{"compound": "Ge5Si2C", "space_group": "P3m1", "system": "-3% uniaxial strain along [11-20]", "method": "GFN1-xTB (tight binding)", "calculated energy band gap [eV]": 0.00}
{"compound": "HfTi3Si4", "space_group": "P21/m", "system": "+1.5% biaxial strain in the (001) plane", "method": "WC", "D(E) averaged from about 0.4 eV below to about 0.4 eV above EF [states/eV per atom]": 0.420}